First-principles data

- ZrO2(-111) (monoclinic, hydroxylated, bridging OH at 4.5 nm⁻²), surface Zr atom (bonded to 6 O, and to N of the adsorbate; 1.5 Å below the adsorbate-free surface's top heavy atom; one of 2 alike) beside the adsorbed product of the step O-Zr(NMe2)3* + O3 → O-Zr(NMe2)2(NMeCH2-OOOH)* (earlier: Zr(NMe2)4 binds at O-H and loses NMe2 as HNMe2), coverage = 0.75/nm2: PBEsol ΔSCF on r2SCAN+rVV10 geometries (remark: its lab check passed, but had no case like this; its calibration, in a metal, may not carry over; the product may have lower forms; less sure for a transition metal in a compound) core-level Zr 3d5/2 binding energy (from the vacuum level of the adsorbate-free surface, calibrated to one measured line) 185.71 eV